Calculated properties

At the r2SCAN level, trigonal lithium hexafluorozirconate shows a highest zone-center phonon frequency of the computed cell of 578.7 cm^-1.

At the MACE-MPA-0 (machine-learned potential) level, MgLa2ZrO in No. 123 shows a highest zone-center phonon frequency of the computed cell of 411.5 cm^-1.

At the PET-MAD-S 1.6 (machine-learned potential) level, Ag2CuAl in P4/mmm (remark: doubtful: it relaxed to a cell whose proportions differ from the given one's by over 8%) shows a highest zone-center phonon frequency of the computed cell of 272.3 cm^-1.

At the rVV10 level, PtSeS in No. 10 shows a highest zone-center phonon frequency of the computed cell of 314.4 cm^-1 and an excess enthalpy over a mechanical mixture of R-3m PtS2 and R-3m PtSe2 of 3.981 meV per atom.

At the HSE06 level, In4Sn4Bi3Sb in P-43m shows a highest zone-center phonon frequency of the computed cell of 102.5 cm^-1.

At the PET-MAD-S 1.6+D3(BJ) (machine-learned potential) level, NaLi2TlI4 in No. 65 shows a highest zone-center phonon frequency of the computed cell of 201.7 cm^-1.

At the PET-OMAD-S (machine-learned potential) level, Y3AsSe2 in C2/m shows a highest zone-center phonon frequency of the computed cell of 215.4 cm^-1.

At the rev-vdW-DF2 level, Pb2SnSTeSe in C2 shows a highest zone-center phonon frequency of the computed cell of 168.3 cm^-1.